When substitutional Sc on the Au site at the 1/2⟨110⟩ edge dislocation in Au (gold) (Fm-3m) (b = 1/2⟨110⟩, ξ ∥ ⟨112⟩, (111) glide plane, defect repeated periodically every 10.0 Å along the line) is calculated with GGA-PBEsol, the shortest interatomic distance to Sc at the core is 2.80 Å, the Loewdin partial charge of the scandium atom at the dislocation core is 0.22 e, the separation between the most favourable binding site and the centre of the dislocation core is 1.5 Å and the excess Voronoi volume of the lowest-energy site, evaluated in the undecorated dislocation core is 4.0 %.